First-principles data

| formula | symmetry | method | remark | net moment [μB/atom] |
|---|---|---|---|---|
| Pd2Ag4Au3 | C2/m | r2SCAN+rVV10 | - | 0.00 |
| Ta6N2H | P-31m | r2SCAN meta-GGA | - | 0.00 |
| Ga2Ti2V2N3 | P-3m1 | r2SCAN meta-GGA | the magnetic order is undecided | 0.00 |
| SnGeO2 | P-1 | vdW-DF3-opt2 | - | 0.00 |
| hexagonal HfRuP | - | r2SCAN meta-GGA | - | 0.00 |
| Zn2P2SeS5 | C2/m | HSE06+D3 | - | 0.00 |
| B19 WIr | - | r2SCAN meta-GGA | - | 0.00 |
| Ca3Mg4Si4 | I4/mmm | r2SCAN meta-GGA | - | 0.00 |
| ThCr2Si2-type LaCo2Si2 | I4/mmm | GGA-PBE | - | 0.00 |
| Ni2ZnGe | Fm-3m | GGA-PBE | - | 0.00 |
| gallium phosphide | - | optB86b-vdW | - | 0.00 |
| LuRu | Pm-3m | r2SCAN+rVV10 | - | 0.00 |